Nb2WZn (P4/mmm) was studied in r²SCAN+rVV10, where its D(E) averaged from about 0.2 eV below to about 0.2 eV above E_F equals 0.381 states/eV per atom and its avg. Fermi velocity v_F equals 4.118 10⁵ m/s.

In4S3Sn (I4/mmm) was studied in N12, where its D(E) averaged from about 0.2 eV below to about 0.2 eV above E_F equals 0.264 states/eV per atom.

Within r2SCAN, Au5Cr (P4/mmm) (remark: not the ground state) is found to have a D(E) averaged from about 0.2 eV below to about 0.2 eV above E_F of 0.443 states/eV per atom, a spin polarization around the Fermi energy of 23.76 % and a largest local spin magnetic moment μ_spin of 3.788 Bohr magnetons.

Within PBEsol, Nb2ReZn (P4/mmm) is found to have a D(E) averaged from about 0.2 eV below to about 0.2 eV above E_F of 0.682 states/eV per atom, an avg. Fermi velocity v_F of 3.722 10⁵ m/s, a Voigt–Reuss–Hill shear modulus of 70.93 GPa, a Young's modulus E in the Hill approximation of 190.9 GPa, an elastic constant C11 of 300.7 GPa and an elastic constant C12 of 173.2 GPa.

AuSc2Zr2 (I4/mmm) was studied in rev-vdW-DF2, where its D(E) averaged from about 0.2 eV below to about 0.2 eV above E_F equals 1.175 states/eV per atom.

Al5Ir (Pmmm) was studied in PBEsol, where its D(E) averaged from about 0.2 eV below to about 0.2 eV above E_F equals 0.364 states/eV per atom.

Within HSE06, AgCa (Cmcm) is found to have a D(E) averaged from about 0.2 eV below to about 0.2 eV above E_F of 0.449 states/eV per atom and an avg. Fermi velocity v_F of 7.101 10⁵ m/s.

SiYZn2 (Amm2) was studied in r²SCAN+SOC, where its D(E) averaged from about 0.2 eV below to about 0.2 eV above E_F equals 0.291 states/eV per atom.

GaInPSb (Pmn2_1) (with the lattice vectors of InGaAsSb) was studied in AM05, where its D(E) averaged from about 0.2 eV below to about 0.2 eV above E_F equals 0.022 states/eV per atom.

RhPt3Zn4 (P4/mmm) (+1.5% shear strain between [100] and [001]) was studied in PBEsol, where its D(E) averaged from about 0.2 eV below to about 0.2 eV above E_F equals 0.214 states/eV per atom, its strain-induced change in total energy equals 1.071 meV per atom and its shear stress component equals 1.657 GPa.

Within AM05, Mn4NiPt3 (P4/mmm) is found to have a D(E) averaged from about 0.2 eV below to about 0.2 eV above E_F of 0.490 states/eV per atom, a spin polarization around the Fermi energy of -27.76 % and a largest local spin magnetic moment μ_spin of 3.828 Bohr magnetons.

Within r²SCAN+SOC, AlBi2Tl (I-42d) is found to have a D(E) averaged from about 0.2 eV below to about 0.2 eV above E_F of 0.135 states/eV per atom.